Computed values

| crystal | symmetry | case | theory | remark | result |
|---|---|---|---|---|---|
| Bi hopping along the Cu/TiN coincidence interface (Cu(111) ∥ TiN(111), N-terminated) | - | 4:3 supercell match, relative rotation 30°, with the strain (-2.4% and -2.4%) applied to TiN | DFT (PBEsol) | the same calculation in r2SCAN missed its lab check; an idealized interface | activation energy including any defect formation (along [-101]) 1.25 eV; activation energy including any defect formation (along [1-21]) 1.25 eV; activation energy in the easiest direction minus the bulk's -0.31 eV; activation energy in the easiest direction minus the bulk's, plus the segregation energy -0.42 eV |
| mixed adlayer of H₂S, SH and H on sphalerite-structure ZnS(110), formed by adsorbing one molecule per top-layer Zn and dissociating a third of the molecules | - | band of the torsion of SH bonded to Zn (mixed with the torsion of SH2 bonded to Zn; one mode per cell) at the reacting site before the step S-H* + MoO2Cl2 → S-MoO2Cl* + HCl, 1.2 nm² surface cell | rev-vdW-DF2 | less sure, as it couples to atoms that were held | harmonic wavenumber 426 cm-1 |
| a Ge dangling bond (backed by three Ge) near the interface of GeO2 on Ge(001) | - | 0.9 Å into the Ge from interface 1, total charge 0, reaction: Ge-H + HCl → Ge-Cl + H2 | HSE06 hybrid DFT | one path at one site in one model; not checked against measurements | energy of the initial state relative to the neutral passivated site alone and HCl in the gas 0.50 eV; energy of the transition state relative to the neutral passivated site alone and HCl in the gas 2.22 eV; energy of the final state relative to the neutral passivated site alone and HCl in the gas 1.07 eV; reaction energy from separated reactants to separated products 0.31 eV |
| SiH₄(a) → SiH₃(a) + H(a) on Si-terminated NbSi₂(10-12) predosed to a coverage of 9.1 Cl atoms/nm² | - | supercell area of 1.53 nm² | harmonic transition-state theory on rev-vdW-DF2 | this method missed its lab check on clean surfaces' barriers; the surface itself rearranges; an adsorbed state may be short-lived; the layer has a lower arrangement that the search missed; the layer rearranges into a higher form than its reference, and a lower one may exist; the search may have missed a lower arrangement of the layer; may include a further rebuilding of the surface; the barrier may be far too high, as the top wasn't joined to the reactant; no saddle, as the path falls straight to the products | log10 of the forward rate constant in s⁻¹ (200 °C) 6.5; log10 of the forward rate constant in s⁻¹ (300 °C) 7.1; log10 of the forward rate constant in s⁻¹ (400 °C) 7.5 |
| Rh(acac)(CO)₂(ads) → Rh(CH₃C(O)CHC(CH₂)O)(CO)₂(ads) + H(ads) on Rh(111) at a preadsorbed Al coverage of 11.4 nm⁻² | - | 1.57 nm² cell, acac: acetylacetonate | optB88-vdW//rev-vdW-DF2 | the same calculation in rev-vdW-DF2 missed its lab check on clean surfaces' barriers; the layer has a lower arrangement that the search missed; the surface itself rearranges; the search may have missed a lower arrangement of the layer; it binds differently on the clean surface; further bonds break past the saddle | energy of the transition state less that on the clean surface, both relative to the gas -0.21 eV |
| In-Zn-O in the amorphous phase (In:Zn at. ratio 1:2) | - | Zn atom (bonded to 4 O at 1.92 to 2.11 Å), quenched sample no. 3, free of defects | r2SCAN meta-GGA | such values missed their lab check; a learned potential made the glass | quadrupole coupling C_Q of ⁶⁷Zn -23.7 MHz; field-gradient asymmetry η 0.29 |
| SiC | F-43m | in biaxial tension in (111), equal strains in the plane, free along its normal | r2SCAN meta-GGA | - | strain energy (at 12% biaxial strain) 427.9 meV/atom; strain energy (at 14% biaxial strain) 553.7 meV/atom; strain energy (at 16% biaxial strain) 687.4 meV/atom; strain energy (at 18% biaxial strain) 826.7 meV/atom; strain energy (at 20% biaxial strain) 969.7 meV/atom; strain energy (at 22% biaxial strain) 1114.9 meV/atom |
| wurtzite zinc oxide | - | nitrogen–silicon complex (N_O–Si_Zn), charge +1, Cs symmetry, local vibrational mode: the 2nd highest of 10 | PBEsol at r²SCAN's lattice | its lab check passed, but had no case like this | harmonic wavenumber 746 cm-1 |
| monoclinic ZrO2 | P21/c | Mg on Zr's site next to Nb on Zr's site, charge -2, spin 1/2, about C1 symmetry, nucleus: Zr with 7 O at 2.06 to 2.28 Å, 3.44 Å from the atom with the most spin | r²SCAN on HSE06 geometries | not checked against measurements | quadrupole coupling eQVzz/h of ⁹¹Zr -22.9 MHz |
| In-Zn-O in the amorphous phase (In:Zn at. ratio 1:5) | - | Zn atom (bonded to 4 O at 1.94 to 2.03 Å) (the highest in coupling of 3 such), quenched sample no. 6, free of defects | HSE06 on r²SCAN geometries | such values missed their lab check; a learned potential made the glass | quadrupole coupling C_Q of ⁶⁷Zn 26.5 MHz |
| aqueous oxidation of the Ge-Si bond of Ge(OH)2-Si on an edge of a ten-atom cage cut from silicon and capped with H, as on a (100) face, with Si elsewhere (a cluster model of SiGe) by H2O2 | - | multistep oxidation in 1 M etchant with 3 extra explicit solvent waters | LC-ωPBE-D3(BJ)/SMD//B3LYP-D4 | this method missed its lab check; in ωB97M-V/SMD it lies below a neighboring minimum, so is no barrier from that side | Gibbs energy of the second transition state relative to the separated reactants (Ge-Si breaks and H transfer, 25 °C) 67.8 kJ/mol |
| the gas-phase insertion MoHCp(CO)3 + SiCl2 → Mo(SiHCl2)Cp(CO)3 | - | - | ωB97X-D3(BJ) | - | activation entropy at 298 K and 1 bar (from separated reactants, singlet path) -183.0 J/(mol K); zero-point contribution to the activation enthalpy (from separated reactants, singlet path) 5.5 kJ/mol |
| amorphous In-Ga-Zn oxide (In:Ga:Zn = 1:4:1) | - | In atom (bonded to 6 O; 3.50 Å from the defect) at interstitial H (charge -1; as H on metal; nearest metals In at 1.7 Å, Ga at 2.6 Å, In at 2.7 Å, Ga at 2.8 Å and Zn at 2.8 Å) | HSE06 on r²SCAN geometries | such values missed their lab check, which had only other elements; a learned potential made the glass; usually not the lowest form at this charge | quadrupole coupling C_Q of ¹¹⁵In -186 MHz |
| amorphous Ga-Zn oxide (Ga:Zn = 1:5) | - | O atom (bonded to 1 Ga and 3 Zn; 3.86 Å from the defect) at an O vacancy holding two H (charge 0; as two H on metals; the missing O was bonded to 1 Ga and 3 Zn; nearest metals Zn at 1.6 Å, Ga at 2.0 Å, Zn at 2.2 Å, Zn at 2.3 Å and Ga at 3.3 Å) | r2SCAN meta-GGA | not checked against measurements; a learned potential made the glass; with the core hole its sign may differ | initial-state O 1s binding-energy shift (relative to its element's mean in the defect-free film) 0.32 eV; initial-state O 1s binding-energy shift (relative to the same atom without the defect) -0.05 eV |
| second transition state in the aqueous oxidation of the Si-Si bond of Si(OH)2-Si on an edge of a ten-atom cage cut from silicon and capped with H, as on a (100) face (a cluster model of silicon) by H2O2 with NH3 | - | 3 further explicit waters, etchant at 1 mol/L, its parts already together, multistep oxidation; at this point: Si-O forms, Si-Si breaks, O-O breaks and H transfer | B3LYP-D4/C-PCM | - | Si-Si distance (bond to the leaving group) 2.513 Å; magnitude of the imaginary frequency 409 cm-1 |
| attack of HF(aq) that breaks the Si–N bond of SiF₃-NHSiH₃ (a cluster representing silicon nitride) | - | 1 further explicit water, etchant at 1 mol/L, associative path | PBE0-D3(BJ)/SMD//B3LYP-D4 | this method missed its lab check | Gibbs energy of the third intermediate relative to the separated reactants (adduct, 25 °C) -33.2 kJ/mol; Gibbs energy of the product complex relative to the separated reactants (25 °C) -56.7 kJ/mol |
| monoclinic hafnium oxide | - | carbon–zirconium complex (C_O–Zr_Hf), charge -1, spin 1/2, on the O site with 4 Hf at a mean 2.20 Å, about C1 symmetry, nucleus: O with 4 Hf at 2.15 to 2.23 Å, 2.68 Å from the atom with the most spin | r²SCAN on HSE06 geometries | this charge is never the stable one | quadrupole coupling eQVzz/h of ¹⁷O -0.68 MHz; net spin on the atom (in its Voronoi cell) 0.036 electrons |
| TS2 for aqueous Ge–O hydrolysis of Ge(OH)₃-OGe(OH)₃ (GeO₂ cluster model) by H2O | - | 6 further explicit waters, in pure water, associative path; at this point: H transfer | ωB97M-V/SMD//B3LYP-D4 | - | Ge-O Wiberg bond order (bond to the leaving group) 0.68; intrinsic atomic orbital charge on the central Ge 1.72 e; intrinsic atomic orbital charge on the leaving O -0.95 e |
| lone cadmium adatom on suspended monolayer 1H-WSe₂ with one W vacancy and its entire first Se coordination shell of six atoms also vacant | - | at its adsorption site | r²SCAN+rVV10 | - | Bader charge of Cd 0.09 e; Hirshfeld moment of Cd 0.04 μB; net spin moment 2 μB; shortest Cd-W distance 3.09 Å |
| alpha-alumina | R-3c | bismuth dopant on an aluminum site, net spin 0 μB at charge +2 and 1 μB at charge +1 | r2SCAN meta-GGA | such values missed their lab check | relaxation energy (charge +2, from the geometry of charge +1) 1.22 eV; Huang Rhys factor (charge +2, from the geometry of charge +1) 28; effective phonon energy (charge +2, along the +2/+1 configuration coordinate) 34 meV; relaxation energy (charge +1, from the geometry of charge +2) 1.43 eV; Huang Rhys factor (charge +1, from the geometry of charge +2) 33; effective phonon energy (charge +1, along the +2/+1 configuration coordinate) 35 meV |
| amorphous InGaZnO_x (In/Ga/Zn molar ratio 10/1/1) | - | O atom (neighbours Ga at 1.85 Å (which has 4 O), Zn at 2.09 Å (5 O), In at 2.10 Å (4 O); 3.0 Å from the defect) at an O vacancy holding one H (charge +1; as H on metal; the missing O was bonded to 3 In and 1 Ga; nearest metals Ga at 1.9 Å, In at 2.3 Å, In at 2.5 Å, In at 2.8 Å and In at 3.5 Å) | HSE06 ΔSCF on r²SCAN geometries | not checked against measurements; a learned potential made the glass; without the cell's charged background, about 0.2 eV higher per unit of positive charge | core-level O 1s binding-energy shift (relative to its element's mean in the defect-free film) 0.62 eV |
| Ni(CO)4 adsorbed on Al/Ni-terminated NiAl(110) precovered with 4.3 CO per nm² | - | 0.94 nm² cell | r²SCAN+rVV10//rev-vdW-DF2 | the same calculation in rev-vdW-DF2 missed its lab check on clean surfaces; an adsorbed state may be short-lived; it may split as it lands | adsorption energy (negative if bound) -1.84 eV; change in adsorption energy from the clean surface (positive if weaker) 0.29 eV |
| reaction ZrI* + H* → Zr* + HI* on Al-terminated D023-ZrAl3(110) | - | - | optB88-vdW//rev-vdW-DF2 | this method puts whole depositions too far uphill | reaction energy (each species adsorbed separately) 2.56 eV |
| cyclo[CH(CH3)CH2CH2CH2CH2] adsorbed on Si-terminated HfSi(210) (axes b < c < a) | - | - | optB88-vdW//rev-vdW-DF2 | the same calculation in rev-vdW-DF2 missed its lab check | adsorption energy (negative if bound) -0.76 eV; formation energy (against CH4(g) and H2(g)) 3.26 eV |
| gaseous TiCl2(NH2) | - | name: amidodichlorotitanium | binary-encounter-Bethe (BEB) theory on G0W0 levels//ωB97X-D3(BJ) | not checked against measurements | peak total electron-impact ionization cross section 13.3 Å²; electron energy at the peak of the ionization cross section 72 eV |
| zirconium disilicide | Cmcm | niobium on the silicon site (Nb_Si), lowest-energy inequivalent site, rich limits bounded by the elemental phases or spontaneous vacancy formation, competing compounds not considered | optB86b-vdW on r²SCAN geometries | not checked against measurements | solution energy (Zr-rich, Nb from bulk Nb) 0.47 eV; solution energy (Si-rich, Nb from bulk Nb) 1.47 eV |
| gaseous V2(OiPr)8 in the saturated vapor over solid V2(OiPr)8 | - | crystalline molecular solid, P-1 symmetry, primitive-cell Z = 1 | PBE0-D4//rev-vdW-DF2 | the same calculation in rev-vdW-DF2 missed its lab check on differences between like compounds; melting and decomposition are ignored; this method overstates metal-organics' vapor pressures, on average over tenfold | mole fraction (at the temperature where the vapor pressure is 1 Torr) 2.7e-05 |
| isolated Nb adatom on single-layer MoTe₂ | - | - | rev-vdW-DF2 | the same calculation in r2SCAN+rVV10 missed its lab check on metal adatoms; a closer site of lower spin may have been missed; the adatom is metastable, as it's lower once it enters or rearranges the surface | adsorption energy from the free atom (negative if bound) -2.385 eV |
| AlTi₂N | P6₃/mmc | vacancy-mediated migration of bismuth, substituting for Al, as a complex with a vacant Al site | PBEsol on r²SCAN geometries | not checked against measurements | solute-vacancy binding energy (positive if they attract) 0.48 eV |
| first transition state in the aqueous cleavage of the B-O bond of B(OH)F-OSi(OH)3 (a cluster model of borosilicate glass) by HO2⁻ (keeping its O-O bond) | - | 3 further explicit waters, etchant at 1 mol/L, associative path; at this point: B-O forms and H transfer | B3LYP-D4/C-PCM | - | B-O distance (bond to the leaving group) 1.386 Å; magnitude of the imaginary frequency 258 cm-1; B-O distance (forming bond) 1.985 Å; angle between the forming bond and the bond to the leaving group 100 degrees |
| AlAs:Te (F-43m, N_Te = 6.8×10²⁰ cm⁻³, 3.12% of As sites) | - | periodically repeated neutral dopants, lattice constants fixed at the undoped r2SCAN values, no SOC | r2SCAN meta-GGA | not checked against measurements | Fermi level above the conduction band edge 0.314 eV |
| Ir(111), with a quarter layer of O in fcc hollows (2×2) | - | surface Ir atom (bonded to 9 Ir, and to N of the adsorbate; 1.1 Å below the adsorbate-free surface's top heavy atom) beside intact adsorbed tBuNH2, coverage 0.98 per nm² | RPBE ΔSCF on r²SCAN+rVV10 geometries | its lab check passed, but had no case like this | core-level Ir 4f7/2 binding energy (from the Fermi level, calibrated to one measured line) 60.48 eV; core-level Ir 4f7/2 binding-energy shift (relative to the substrate's own line) -0.33 eV |